Computed values

crystal & symmetry & system & functional & result \\
\hline
Hf$_2$Ti$_2$AlN$_3$ & No. 164 & +1.5% biaxial strain in the (0001) plane, other dimensions held & PW91 & density of electronic states g(E) within roughly 0.4 eV on either side of the Fermi level 0.315 states/eV per atom \\
InBPAs & No. 115 & - & DFT (PBE) & elastic constant C$_{44}$ 44.27 GPa; VRH Poisson's ratio 0.292; empirically predicted hardness H$_V$ 6.060 GPa; longitudinal sound velocity v$_l$ (polycrystalline) 5.247 km s⁻¹; v$_t$ (polycrystal) 2.845 km s⁻¹; elastic Debye temperature θ$_D$ 351.8 K \\